{"formula": "NH2/NH-terminated β-Si3N4(0001) with 6.0 NH2 nm⁻² and 6.0 NH nm⁻²", "case": "N atom (in ClH7HfN3Si; bonded to 2 H and Hf; accepting an H bond from N) of the adsorbed product of the step Hf-N-H* + SiH2Cl2 → Hf-N-SiH2Cl* + HCl (earlier: HfCl4 binds at N-H and loses Cl as HCl, then NH3 replaces the grafted group's Cl with NH2, releasing HCl (three times)), θ = 0.67 nm⁻²", "xc": "r2SCAN on r2SCAN+rVV10 geometries", "remark": "the product may have lower forms", "atoms-in-molecules (AIM) charge on N in the ground state [e]": -1.38, "Bader charge of N with the core hole (hole charge included) [e]": -1.25, "Bader electron gain ΔN of the adsorbate in response to core ionization (overestimates the transferred charge)": 0.19}